DFT results

wurtzite AlN in P6_3mc, Ru substitutional on Al (Ru_Al), charge -1, spin 1, about C3v symmetry, nucleus: Al with 4 N at 1.86 to 1.93 Å, 3.21 Å from the atom with the most spin, mean of 3 alike by HSE06 (remark: the ground state is unsure) => ²⁷Al CQ 4.71 MHz, quadrupole asymmetry parameter 0.82, Voronoi spin population of the atom 0.003 electrons, site-projected net spin of s character (PAW sphere) 0.001 electrons, p-projected spin magnetization within the atom's PAW sphere 0.001 electrons